DFT results

optB88-vdW predicts that IrNi2Cu [P4/mmm] (remark: doubtful: it includes the strain energy of another functional's geometry) has a ΔE vs. Pmmm order of 65.95 meV/atom.